rhombohedral scandium aluminate (R3c, No. 161), (11-20)-oriented surface, 10.2 Å thick film / r2SCAN0 / computed energy gap: 6.67 eV
InAl2Sb2As (P3m1), neutral Sb vacancy (next to 3 Al and 1 In), 24-atom cell / GGA-PBE (remark: doubtful: the moment doesn't fit the electron count, so bands are partly filled on this k-mesh) / total spin magnetic moment of the cell: 0.778 Bohr magnetons / maximum atom-resolved spin moment: 0.161 Bohr magnetons
orthorhombic La1 Na1 Ni2 O4 (Amm2, No. 38), (010)-oriented surface, 7.3 Å thick film / GGA-PBE (remark: doubtful) / net magnetic moment μ: 0.12 Bohr magnetons per atom
Al5PAs3Sb (R3m), neutral Sb-on-P antisite, 40-atom cell / LAK / computed widest band gap in the vicinity of the Fermi level: 0.787 eV / computed energy of the lowest unoccupied state relative to the highest occupied state: 0.787 eV
trigonal Cd3 Mg1 O8 Zn4 (P3m1, No. 156) / GGA-PBE (remark: doubtful: it includes the strain energy of another functional's geometry) / ΔHf: -1.36 eV per atom
PtBi2 (I4/mmm), (100) surface, 8.5 Å film / GGA-PBE / work function φ: 4.34 eV
tetragonal Ga3 In1 Se8 Tl4 (P-42m, No. 111) / GGA-PBEsol / ΔHf: -0.52 eV per atom
Cd2HgZn2S5 (R3m) / GGA-PBE / me*: 0.10 m₀
hexagonal Ni3Sn / GGA-PBEsol / lattice constant a: 5.227 angstrom / cell length c: 4.195 angstrom / calculated density: 9.861 g cm⁻³ / average distance from each atom to its closest neighbor: 2.532 angstrom / separation of the closest pair of atoms: 2.505 angstrom; vs experimental value: a = 5.294 Å (LT, Mg3Cd type, XRD)
monoclinic copper indium oxide (C2/m, No. 12), copper-site cadmium (Cd_Cu), +0.75% (11-20) epitaxial strain, dopant fraction 1/9 / r²SCAN / substitution energy E_sub: 0.24 eV
Cu2WS2Se2 (Cmm2), sheet, 2 layers / PBE+D3(BJ) / me*: 1.33 m₀
wurtzite cadmium sulfide, (10-10)-oriented surface, 3.6 Å thick film / HSE06@PBE / computed min. direct gap: 2.867 eV; vs experimental value: bulk CdS (P63mc): band gap 2.53 eV (298 K)
triclinic Ga8 S3 Se5 (P1, No. 1), sulfur-site bromine (Br_S) (site 2 of 3), substituted fraction x = 1/6 / MS2 (remark: doubtful: the moment doesn't fit the electron count, so bands are partly filled on this k-mesh) / total spin magnetic moment of the cell: 0.778 Bohr magnetons / maximum atom-resolved spin moment: 0.048 Bohr magnetons
Ga4AlAsP2Sb2 (Cm) / revPBE+D3(BJ) (remark: doubtful: it includes the strain energy of another functional's geometry) / E_mix (ref. Ga4AlAs3Sb2 and Ga4AlP3Sb2, both Cm): 4.152 meV per atom
trigonal Co1 Fe1 Ni1 Pd1 (P31m, No. 157) / GGA-PBE / calculated density: 9.355 g cm⁻³ / average distance from each atom to its closest neighbor: 2.558 angstrom / lattice constant a: 4.528 angstrom / cell length c: 8.394 angstrom / Fe–neighbour distance averaged over the 12 closest atoms: 2.593 angstrom / Pd–neighbour distance averaged over the 12 closest atoms: 2.606 angstrom
monoclinic Al3 Cu1 (C2/m, No. 12), (010)-oriented surface, 6.9 Å thick film / GGA-PBE (remark: doubtful) / density of states N(E) averaged over approximately EF ± 0.2 eV: 0.407 states/eV per atom
purple gold (AuAl2), (110)-oriented surface, 10.7 Å thick film / GGA-PBE / work function φ: 4.61 eV
orthorhombic barium titanate, neutral titanium-site vacancy (V_Ti), +2.4% biaxial strain in the (001) plane, 30-atom supercell / DFT-LDA / average outward displacement of the defect's nearest neighbors: 0.203 angstrom / largest displacement magnitude among host-lattice atoms: 0.288 angstrom
monoclinic Cu2 Ga1 In1 O4 (C2/m, No. 12), neutral copper-site vacancy (V_Cu), 32-atom host supercell, chemical potentials taken from the elemental phases / r²SCAN / energy of formation: 1.14 eV
In3GaAs4 (Cm) / GGA-PBEsol / lattice constant a: 14.03 angstrom / lattice parameter b: 4.226 angstrom / cell length c: 7.333 angstrom / calculated density: 5.538 g cm⁻³ / average distance from each atom to its closest neighbor: 2.543 angstrom / lattice angle β of the conventional cell: 99.96 deg
orthorhombic Ge1 Mg6 Si1 Sn1 (Imm2, No. 44) / PBE+D3(BJ) / ΔHf: -0.19 eV per atom
monoclinic Ge1 Si3 Ti1 Zr1 (C2, No. 5) / r²SCAN / density of states N(E) averaged over approximately EF ± 0.2 eV: 0.333 states/eV per atom
monoclinic Al2 As3 In2 P1 (Cm, No. 8), (010)-oriented surface, 6.1 Å thick film / DFT-LDA / EA: 5.04 eV
tetragonal tungsten disilicide, silicon-site aluminum (Al_Si), substituted fraction x = 1/18 / GGA-PBE (remark: doubtful) / density of states N(E) averaged over approximately EF ± 0.4 eV: 0.163 states/eV per atom